Calculated properties

## C_O near the a-SiO<sub>2</sub>/a-InGaZnO<sub>4</sub> interface (model 2), at a depth of 1.9 Å in amorphous InGaZnO<sub>4</sub> from interface 1
TASK results
remark: one site in one model; one charge is only metastable; the glass itself may hold the carrier; includes a wider rearrangement of the stack; an unsure charge correction; the same calculation in HSE06 missed its lab check
(+6/+4) charge transition level above the VBM of amorphous InGaZnO<sub>4</sub>: 2.56 eV

## Fe on Ga's site with added H near the interface of amorphous HfO2 on amorphous InGaZnO4, 2.9 Å into the amorphous InGaZnO4 from interface 1
TASK results
remark: one site in one model; one charge is only metastable; the glass itself may hold the carrier; not checked against measurements
(+1/0) charge transition level above the VBM of amorphous InGaZnO<sub>4</sub>: 2.63 eV

## S-decorated O vacancy near the interface of amorphous Al<sub>2</sub>O<sub>3</sub> on amorphous InGaZnO<sub>4</sub>, at a depth of 2.4 Å in amorphous InGaZnO<sub>4</sub> from interface 1
TASK results
remark: one site in one model; a metastable level in HSE06; the passivant doesn't stay bonded at the defect; includes a wider rearrangement of the stack; an unsure charge correction; the same calculation in HSE06 missed its lab check
(+6/+5) charge transition level above the VBM of amorphous InGaZnO<sub>4</sub>: 1.13 eV